When single Sc atom on freestanding pristine monolayer GaS (at the top of the penetration barrier) is calculated with r2SCAN+rVV10 (remark: the highest hop lies on one face, not in the crossing), the distance of the atom from the monolayer mid-plane is 4.03 angstrom, the Bader partial charge of scandium is 1.01 e, the Hirshfeld magnetic moment of Sc is 1.54 μB, the total spin moment M_tot is 3 μB, the minimum Sc–S separation is 2.52 angstrom and the minimum Sc–Ga separation is 2.97 angstrom.
We ran r2SCAN+rVV10 on one Zn atom on a perfect hexagonal SiO2 bilayer sheet without a substrate (at the top of the penetration barrier) and found that its distance of the atom from the monolayer mid-plane is 2.22 angstrom, its Bader partial charge of zinc is 0.13 e, its Hirshfeld magnetic moment of Zn is 0.00 μB, its total spin moment M_tot is 0 μB, its minimum Zn–O separation is 2.71 angstrom and its minimum Zn–Si separation is 3.12 angstrom.
We ran r2SCAN+rVV10 on an Ca adatom on suspended graphene with a double vacancy in which 4 of the edge carbons are substituted by N (at the relaxed adatom position) (remark: this method missed its lab check) and found that its distance of the atom from the monolayer mid-plane is 1.24 angstrom.
We ran r2SCAN+rVV10 on one Na atom on free-standing pristine monolayer 1T-HfS2 (at the transition state for passing through) and found that its distance of the atom from the monolayer mid-plane is 0.00 angstrom, its Bader partial charge of sodium is 0.80 e, its minimum Na–S separation is 2.61 angstrom, its minimum Na–Hf separation is 2.62 angstrom and its sheet deformation energy is 3.52 eV.
When Pt/1H-MoTe2 free-standing monolayer with one Te2 double vacancy, both Te atoms of a column removed (one Pt atom) (at the top of the penetration barrier) is calculated with r2SCAN+rVV10, the distance of the atom from the monolayer mid-plane is 1.46 angstrom, the Bader partial charge of platinum is -0.75 e, the Hirshfeld magnetic moment of Pt is 0.05 μB, the total spin moment M_tot is 0 μB, the minimum Pt–Mo separation is 2.54 angstrom and the sheet deformation energy is 1.72 eV.
When a lone lithium (Li) atom on free-standing monolayer h-BN with an isolated B vacancy, lattice stretched 2% in both in-plane directions (at the top of the penetration barrier) is calculated with r2SCAN+rVV10, the distance of the atom from the monolayer mid-plane is 0.02 angstrom, the Bader partial charge of lithium is 0.87 e, the Hirshfeld magnetic moment of Li is 0.07 μB, the total spin moment M_tot is 2 μB, the minimum Li–N separation is 1.77 angstrom and the sheet deformation energy is 0.35 eV.
When Zn single atom on freestanding graphene with a one-hexagon pore whose 6 edge atoms are singly passivated by F (at the top of the penetration barrier) is calculated with r2SCAN+rVV10, the distance of the atom from the monolayer mid-plane is 0.57 angstrom, the Bader partial charge of zinc is 1.38 e, the minimum Zn–F separation is 2.00 angstrom and the sheet deformation energy is 0.96 eV.
We ran r2SCAN+rVV10 on one Hf atom on suspended single-layer h-BN with a double vacancy (at the top of the penetration barrier) and found that its distance of the atom from the monolayer mid-plane is 0.00 angstrom, its Bader partial charge of hafnium is 1.65 e, its Hirshfeld magnetic moment of Hf is 1.09 μB, its total spin moment M_tot is 2 μB, its minimum Hf–N separation is 1.97 angstrom and its minimum Hf–B separation is 2.29 angstrom.
When Zn/h-BN (one Zn atom, pristine unsupported monolayer) (at the relaxed adatom position) is calculated with r2SCAN+rVV10 (remark: this method missed its lab check), the distance of the atom from the monolayer mid-plane is 3.24 angstrom.
We ran r2SCAN+rVV10 on one Ag atom on suspended single-layer h-BN with a double vacancy (at the relaxed adatom position) (remark: this method missed its lab check) and found that its distance of the atom from the monolayer mid-plane is 0.58 angstrom.
When one Br atom on free-standing monolayer h-BN with a divacancy (atom at the site where it lands) is calculated with r2SCAN+rVV10 (remark: bonds of the sheet break open), the guest–midplane distance is 1.50 angstrom, the AIM atomic charge q(Br) is -0.55 e, the magnetic moment in the PAW sphere of Br is 0.00 μB, the d_min(guest Br–sheet B) is 2.04 angstrom, the largest shift in position of a sheet atom is 0.79 angstrom and the net spin magnetic moment μs is 1 μB.
When one Na atom on unsupported monolayer 1H-MoS2 with a 21.8° tilt boundary of pentagon-heptagon pairs, S-S bonded (at the relaxed adatom position) is calculated with r2SCAN+rVV10 (remark: this method missed its lab check), the distance of the atom from the monolayer mid-plane is 3.38 angstrom.
When one Mn adatom on freestanding monolayer h-BN with a ring vacancy of six atoms whose 6 edge atoms each bear one H (at the top of the penetration barrier) is calculated with r2SCAN+rVV10, the distance of the atom from the monolayer mid-plane is 0.65 angstrom, the Bader partial charge of manganese is 0.42 e, the Hirshfeld magnetic moment of Mn is 4.68 μB, the total spin moment M_tot is 5 μB, the minimum Mn–H separation is 1.85 angstrom and the minimum Mn–N separation is 2.20 angstrom.
When one Sr atom on free-standing monolayer 1H-WS2 with one W vacancy (where it lands) is calculated with r2SCAN+rVV10 (remark: this method missed its lab check), the distance of the atom from the monolayer mid-plane is 3.34 angstrom.
We ran r2SCAN+rVV10 on one Bi atom on free-standing graphene with a Stone-Wales defect (at the relaxed adatom position) (remark: this method missed its lab check) and found that its distance of the atom from the monolayer mid-plane is 2.53 angstrom.
When one Nb atom on free-standing monolayer h-BN with a single B vacancy (at the transition state for passing through) is calculated with r2SCAN+rVV10, the distance of the atom from the monolayer mid-plane is 0.04 angstrom, the Bader partial charge of niobium is 1.62 e, the Hirshfeld magnetic moment of Nb is 0.00 μB, the total spin moment M_tot is 0 μB, the minimum Nb–N separation is 1.89 angstrom and the minimum Nb–B separation is 2.60 angstrom.
We ran rev-vdW-DF2 on Cu/1H-TaS2 free-standing monolayer with one S2 double vacancy, both S atoms of a column removed (one Cu atom) (at the top of the penetration barrier) and found that its distance of the atom from the monolayer mid-plane is 0.00 angstrom, its Bader partial charge of copper is -0.50 e, its Hirshfeld magnetic moment of Cu is 0.00 μB, its total spin moment M_tot is 0 μB, its minimum Cu–Ta separation is 2.42 angstrom and its sheet deformation energy is 0.82 eV.
When one V atom on freestanding single-layer graphene hosting a DV(555-777) defect (at the top of the penetration barrier) is calculated with r2SCAN+rVV10, the distance of the atom from the monolayer mid-plane is 0.00 angstrom, the Bader partial charge of vanadium is 1.36 e, the Hirshfeld magnetic moment of V is 1.06 μB, the total spin moment M_tot is 1 μB, the minimum V–C separation is 1.85 angstrom and the sheet deformation energy is 5.40 eV.
When one Co atom on free-standing monolayer 1H-WS2 with two S vacancies, one in each face and as close as they can be (where it lands) is calculated with r2SCAN+rVV10 (remark: this method missed its lab check), the distance of the atom from the monolayer mid-plane is 1.86 angstrom.
We ran r2SCAN+rVV10 on one Co atom on free-standing monolayer 1H-MoSe2 with two neighbouring empty Se columns (where it lands) (remark: this method missed its lab check) and found that its distance of the atom from the monolayer mid-plane is 1.28 angstrom.
When atomic chlorine (one atom) on a freestanding monolayer h-BN nanosheet with a single B-site vacancy (permeation TS) is calculated with r2SCAN+rVV10, the guest–midplane distance is 0.60 angstrom, the AIM atomic charge q(Cl) is 0.52 e, the magnetic moment in the PAW sphere of Cl is 0.00 μB, the d_min(guest Cl–sheet N) is 1.69 angstrom, the largest shift in position of a sheet atom is 0.81 angstrom and the deformation energy E_def of the sheet is 1.24 eV.
We ran r2SCAN+rVV10 on Ru single atom on free-standing 1L 1H-MoS2 with an opposite-face S divacancy at minimum separation, at 2% biaxial tensile strain (at the top of the penetration barrier) and found that its distance of the atom from the monolayer mid-plane is 0.00 angstrom, its Bader partial charge of ruthenium is -0.36 e, its minimum Ru–Mo separation is 2.25 angstrom and its sheet deformation energy is 2.72 eV.
When isolated Ag atom on suspended pristine graphene (at the relaxed adatom position) is calculated with r2SCAN+rVV10 (remark: this method missed its lab check), the distance of the atom from the monolayer mid-plane is 2.76 angstrom.
When free-standing defect-free H-phase MoS2 monolayer with one Ag adatom, at 6% biaxial tensile strain (at the top of the penetration barrier) is calculated with r2SCAN+rVV10, the distance of the atom from the monolayer mid-plane is 2.23 angstrom, the Bader partial charge of silver is 0.44 e, the Hirshfeld magnetic moment of Ag is 0.00 μB, the total spin moment M_tot is 1 μB, the minimum Ag–S separation is 2.36 angstrom and the minimum Ag–Mo separation is 2.94 angstrom.